TiAl3-type TaPd$_3$ (+3% (001) biaxial strain) was studied in PBEsol (remark: without LO-TO splitting), where its ω$_{max}$(Γ) equals 199 cm^-1.

KHSe (I4mm) was studied in HSEsol, where its calculated min. direct gap equals 3.281 eV.

Within HSE12+SOC, Mg2Y6Ga3Si (I4mm) is found to have a volume of 23.8 A^3/atom.

VAu4 (I4/mmm) (-1.5% biaxial strain in the (001) plane) was studied in LDA, where its volume equals 15.8 A^3/atom.

Within HSE06+D3(BJ), La2TeSeS (P2/m) is found to have a bulk modulus of 35 GPa.

Within PET-OMat-S (machine-learned potential), CuNb5 (Cmmm) is found to have a ΔE$_f$ of 0.13 eV/atom.

K$_4$InI$_3$Br$_2$ (C2/m) was studied in r²SCAN+D4, where its volume equals 40.8 A^3/atom.

Within HSEsol, ZrTa2C (Cmmm) is found to have a calculated energy band gap of 0.00 eV.

AlYPd2 (P4/mmm) was studied in HSEsol (remark: without LO-TO splitting), where its ω$_{max}$(Γ) equals 259 cm^-1.

Within r2SCAN, Zr$_6$GaSb (Pm$\bar{3}$) is found to have a volume of 21.5 A^3/atom.

Mg$_2$CdPd$_3$Zn$_2$ (Immm) was studied in PBEsol, where its average DOS within approximately ±0.2 eV of the Fermi level equals 0.280 states/eV per atom.

Within HSE06, SnGeO$_4$ (I$\bar{4}$m2) is found to have a calculated min. direct gap of 3.775 eV.